LC-ωPBE-D3(BJ)/SMD//B3LYP-D4 predicts that H3PO4 attack on an YCl2(H2O)-OY(OH)2(H2O) cluster representing Y2O3 with Y–O bond rupture in aqueous medium (3 additional explicit H₂O, etchant at 1 mol L⁻¹, path starting with binding of the new group at the metal center) (remark: this method missed its lab check; includes the metal's uptake of water; the metal may hold too few waters; forms with a further bridge, which can be much lower, were left out) has a relative free energy of TS2 at 25 °C (Y-O bond formation, separated reactants taken as zero) of -171.5 kJ/mol, a ΔG(IM2) relative to isolated reactants (bond unbroken, new metal-bound group other than H₂O, T = 25 °C) of -188.1 kJ/mol and a free energy of the H-transfer transition state TS3 relative to the isolated reactants at 25 °C of -147.7 kJ/mol.
DD-PBE0 on HSE06 geometries predicts that Na on Mg's site next to Ti on Mg's site in MgO (space group Fm-3m) (charge -1, spin 1, about C2v symmetry, nucleus: Ti with 6 O at 2.13 to 2.20 Å, part of the defect and with the most spin) (remark: transition-metal guests' couplings missed their lab check; much of the isotropic part may be the PAW potential's error; the orbital term is left out, and may be large) has a ⁴⁷Ti Fermi contact term a_iso of 41.1 MHz.
r2SCAN molecular dynamics gives the recoil ejection of H from the surface of GaAs(110) terminated by one OH per surface Ga atom and one H per surface As atom (outermost H coordinated to 1 O of the surface, one run after a 6.189 eV kick straight out along the normal, lateral cell area 1.35 nm², 0 K) a hydrogen height increase Δh at 1.63 fs of 0.53 angstrom, a hydrogen height increase Δh at 3.69 fs of 1.03 angstrom, a hydrogen height increase Δh at 7.06 fs of 1.52 angstrom, a hydrogen height increase Δh at 12.51 fs of 2.01 angstrom and a hydrogen height increase Δh at 19.84 fs of 2.51 angstrom.
r2SCAN+rVV10 gives Ba-doped polar orthorhombic Hf0.5Zr0.5O2 (Pca2₁) with Ba on 3.12% of cation sites and charge-compensating vacancies on 1.56% of O sites ((111) film, 0% biaxial strain, Zr16Hf15BaO63 SQS cell, homogeneous polarization switching via Pbcm with O crossing the cation planes) an average anion displacement relative to the cations of 0.671 angstrom and a path-averaged dynamical charge of the anion of -2.04 e.
PBEsol on HSE06 geometries predicts that a Sc–vacancy defect pair (ScHf–VO) in ordered Hf0.5Zr0.5O2 (space group No. 7) (polar orthorhombic phase, Hf and Zr in alternate (001) planes, charge +2, spin 1/2, on the O site with 2 Hf and 1 Zr at a mean 2.11 Å, about C1 symmetry, nucleus: Sc with 6 O at 2.05 to 2.24 Å, part of the defect, 2.24 Å from the atom with the most spin) (remark: not checked against measurements; the sign means little, as η is near 1) has a ⁴⁵Sc quadrupolar coupling constant CQ of -31.3 MHz.
r2SCAN molecular dynamics predicts that a recoiling Si atom in Si2N2O (in sinoite (c < b < a), an atom bonded to 3 N and 1 O in a 200-atom cell at 0 K, recoiling along [-0.32 1 -0.84], 36° off-bond, 1.0 Å from the O atom 3.6 Å ahead) has a maximum excursion d_max of the primary knock-on atom (PKA) following a recoil of 11.9 eV of 0.97 angstrom, a maximum excursion d_max of the primary knock-on atom (PKA) following a recoil of 17.2 eV of 1.48 angstrom, a maximum excursion d_max of the primary knock-on atom (PKA) following a recoil of 20.6 eV of 2.48 angstrom, a maximum excursion d_max of the primary knock-on atom (PKA) following a recoil of 24.8 eV of 2.72 angstrom, a maximum excursion d_max of the primary knock-on atom (PKA) following a recoil of 27.1 eV of 2.84 angstrom and a maximum excursion d_max of the primary knock-on atom (PKA) following a recoil of 29.7 eV of 2.98 angstrom.
LAK on r2SCAN geometries predicts that an O vacancy holding one H (charge 0; as H on metal; the missing O was bonded to 1 In and 2 Zn; nearest metals Zn at 1.8 Å, Zn at 1.9 Å, In at 2.7 Å, Zn at 3.2 Å and Zn at 3.7 Å) in amorphous In-Zn oxide (In:Zn = 1:1) (remark: not checked against measurements; a learned potential made the glass; this form is never the stable one in HSE06) has a standard deviation of the full EPR spectrum due to In, Ga and H hyperfine splittings of 3.9 mT, an rms EPR linewidth ΔB_rms (whole pattern, In, Ga and H hyperfine structure, top-contributing nucleus left out) of 2.8 mT and a spin participation ratio (as a fraction of a cell of about 160 atoms) of 0.041.
RPBE predicts that a single Cu adatom on Al(111) under 3% of biaxial compression (remark: the same calculation in r2SCAN+rVV10 missed its lab check on metal adatoms) has a ΔE_ads from the free atom (negative = exothermic) of -2.309 eV.
optB88-vdW//rev-vdW-DF2 gives *Ti(CH3)Cl3 + *H → *Ti(CH3)Cl2 + *HCl on C54-TiSi2(111), Si-terminated, with 17.6 H/nm² preadsorbed (supercell area of 1.36 nm²) (remark: the same calculation in rev-vdW-DF2 missed its lab check on clean surfaces' barriers; the layer has a lower arrangement that the search missed; the barrier may be far too high, as the path may not begin at the reactant's lowest pose; the surface itself rearranges; the layer rearranges into a higher form than its reference, and a lower one may exist; the search may have missed a lower arrangement of the layer; may include a further rebuilding of the surface) a coverage-induced shift of the transition-state energy from its clean-surface value, both relative to the gas phase of 2.12 eV.
HSE06 ΔSCF on r2SCAN geometries gives an O atom (of a hydroxyl; neighbours In at 2.10 Å (which has 5 O), In at 2.27 Å (6 O); H at 0.981 Å; 0.98 Å from the defect) at interstitial H (charge +1; as a hydroxyl; nearest metals In at 2.6 Å, In at 2.6 Å, In at 2.6 Å, In at 2.7 Å and In at 2.8 Å) in amorphous In2O3 (remark: a learned potential made the glass; without the cell's charged background, about 0.2 eV higher per unit of positive charge) an O 1s core-level shift (CLS) from the mean O binding energy in the pristine film of 1.25 eV.
DD-PBE0 on HSE06 geometries predicts that a substitutional Li atom (LiC) in cubic diamond (C) (charge -2, spin 1/2, about C3v symmetry, nucleus: C with 3 C at 1.49 Å and 1 Li at 1.86 Å, with the most spin) has a ¹³C Fermi contact term a of 156 MHz, a dipolar ¹³C hyperfine coupling constant T (A∥ = a_iso + 2T) of 51.6 MHz and a Voronoi spin population of the atom of 0.434 electrons.
r2SCAN gives the 13 non-hydroxyl O atoms (those within 4 Å of the defect) at interstitial H (charge +1; as a hydroxyl; nearest metals In at 2.5 Å, In at 2.6 Å, In at 2.7 Å, In at 2.7 Å and Ga at 3.2 Å) in amorphous InGaO_x (In/Ga = 2/1) (remark: not checked against measurements; a learned potential made the glass; without the cell's charged background, about 0.2 eV higher per unit of positive charge) a mean initial-state chemical shift in O 1s binding energy with respect to the same sites in the defect-free host of 0.02 eV.
harmonic transition-state theory on RPBE//rev-vdW-DF2 gives the reaction Al(CH3)3* → Al(CH3)2* + CH3* on Al-terminated Al3Ta(110) precovered with 17.9 Ta per nm² (1.4 nm² cell) (remark: an adsorbed state may be short-lived; it may split as it lands; no saddle, as the path falls straight to the products) a 200 °C forward rate constant, log10(k/s⁻¹) of 10.0, a 300 °C forward rate constant, log10(k/s⁻¹) of 10.5 and a 400 °C forward rate constant, log10(k/s⁻¹) of 10.9.
r2SCAN gives the Zn vacancy at the perfect basal screw dislocation in ZnO (space group No. 186) (Burgers vector 1/3⟨11-20⟩, line along ⟨11-20⟩, core structure: shuffle set, in the middle of a six-membered ring, one defect per 12.9 Å of line) (remark: not checked against measurements) a Fermi level above the bulk VBM at which the defect at the core changes between charge states 0 and -1 of 0.18 eV, a Fermi level above the bulk VBM at which the defect at the core changes between charge states -1 and -2 of 0.53 eV, a bulk defect level (0/-1) above Ev of 0.17 eV and a bulk defect level (-1/-2) above Ev of 0.57 eV.
r2SCAN predicts that Be on the Nb site (BeNb) in NbAl3 (space group No. 139) (rich limits from the elemental reference phases or the onset of spontaneous vacancy formation, neglecting secondary compound phases) (remark: not checked against measurements) has a defect formation energy of dissolved Be, Nb-rich chemical potentials, bulk Be reference of 3.92 eV and a defect formation energy of dissolved Be, Al-rich chemical potentials, bulk Be reference of 1.99 eV.
PBEsol on HSE06 geometries predicts that a Nb–vacancy defect pair (NbZr–VO) in monoclinic ZrO2 (charge -2, spin 1/2, on the O site with 4 Zr at a mean 2.21 Å, about C1 symmetry, nucleus: Zr with 6 O at 2.02 to 2.35 Å, 3.13 Å from the atom with the most spin) (remark: hardly checked against measurements for such a metal; the isotropic part is numerically unsure by about 3 MHz; the isotropic part lacks core polarization) has a ⁹¹Zr isotropic hyperfine coupling constant of 8.06 MHz.
DD-RSH-CAM predicts that Si on the S site (SiS) in zinc-blende ZnS (space group No. 216) has a zero-phonon line for hole capture in charge state -1 of 2.36 eV, a relaxation energy for hole capture in charge state -1 of 0.51 eV, an average phonon energy for hole capture in charge state -1 of 26 meV, a Huang–Rhys factor S (lower bound, hole capture, q = -1) of 19.6, a classical activation barrier to radiationless hole capture at a centre of charge -1 of 1.69 eV and a peak emission energy Eem for hole capture at charge -1 (if radiative) of 1.85 eV.
r2SCAN gives an O atom (bonded to 1 Ga and 3 Zn; 3.00 Å from the defect) at an O vacancy holding one H (charge -1; as H on metal; the missing O was bonded to 2 In and 1 Zn; nearest metals In at 1.8 Å, In at 1.9 Å, Zn at 2.2 Å, Ga at 3.3 Å and Zn at 3.5 Å) in amorphous InGaZnO4 (cooled at 3 K/ps) (remark: not checked against measurements; a learned potential made the glass; it may ionize in a larger cell; metals trap two of the electrons, and in HSE06 such forms are almost never as stable as charge +1; without the cell's charged background, about 0.2 eV higher per unit of positive charge; with the core hole its sign may differ) an initial-state contribution to the O 1s binding energy shift from the average over O atoms in the defect-free film of 0.22 eV and an initial-state O 1s core-level binding energy shift relative to the same atom in the defect-free structure of 0.02 eV.
HSE06-D3(BJ)//r2SCAN+rVV10 gives the etch step *Al + *NH + HF(g) + HF(g) → *Al-F + *NH-H + HF(g) (HF splitting its H-F bond over Al and NH, with a second HF as the proton's relay) on F/H-terminated AlN(10-10) (one F per surface Al, one H per surface N) (cell area 0.93 nm²) (remark: the product has a lower form) a calculated thin-slab band gap including surface states after the reaction step and removal of any gaseous product of 6.00 eV, a highest occupied eigenvalue of the reacted slab, referenced to the vacuum level, with no gas-phase products present of -9.05 eV and a vacuum-aligned lowest unoccupied level of the product slab, free of gaseous products of -3.05 eV.
r2SCAN+rVV10 predicts that the short-circuited Ni(111)/Pca2_1-Hf0.5Zr0.5O2(001)/Ni(111) heterostructure (8 cation planes thick, ordered alloy, fcc Ni strained to fit the film, abrupt single-domain model, polarization relative to cubic fluorite, at the interface P points toward) (remark: not checked against measurements) has an areal density of contacts between oxygen in the film and nickel in the electrode of 8.8 per nm², a minimum O(film)–Ni(electrode) interatomic distance d_min of 2.02 angstrom, a mean separation of film O and electrode Ni atoms in contact across the interface of 2.06 angstrom, an areal density of contacts between zirconium in the film and nickel in the electrode of 20.2 per nm², a minimum Zr(film)–Ni(electrode) interatomic distance d_min of 2.52 angstrom and a mean separation of film Zr and electrode Ni atoms in contact across the interface of 3.09 angstrom.
optB88-vdW//rev-vdW-DF2 gives the NH3* → NH2* + H* step on rhodium(111) carrying 2.5 preadsorbed N,N'-dimethylacetamidinate (Me-amd) ligands per nm² (1.57 nm² cell, Me-amd: N,N'-dimethylacetamidinate) (remark: the same calculation in rev-vdW-DF2 missed its lab check on clean surfaces' barriers; the clean surface's cell may differ in width) a coverage-induced shift of the transition-state energy from its clean-surface value, both relative to the gas phase of 0.13 eV.
PBEsol on HSE06 geometries predicts that Ga on Si's site next to interstitial Mn in diamond cubic Si (space group Fd-3m) (charge 0, spin 2, about Cs symmetry, nucleus: Si with 4 Si at 2.36 to 2.42 Å and 1 Mn at 2.74 Å, 2.74 Å from the atom with the most spin) has a Voronoi spin population of the atom of 0.040 electrons.
PBEsol on r2SCAN geometries gives Pd diffusion via vacancies in HfC (space group No. 225) (substitutional on the Hf site, paired with V_Hf) (remark: the same calculation in r2SCAN missed its lab check; a lower path may be missing) an activation energy for diffusion with a frozen-in vacancy concentration of 3.13 eV.
transition-state theory on ωB97M-V//r2SCAN+rVV10 gives the reaction AsH2C(CH3)3(g) + CH3* → AsHC(CH3)3* + CH4(g) (exchange with a surface group; the molecule's H atom bonds to the surface group's C atom, and the rest of the molecule stays on the surface) at a surface Al atom on otherwise clean (110)-oriented AlAs surface (neighbouring As atom carrying H, lateral cell area 1.36 nm²) (remark: not checked against measurements) a log10(k/s⁻¹) from the adsorbed state at 400 °C of 2.5, a log10(k/s⁻¹) from the adsorbed state at 550 °C of 4.3 and a log10(k/s⁻¹) from the adsorbed state at 700 °C of 5.6.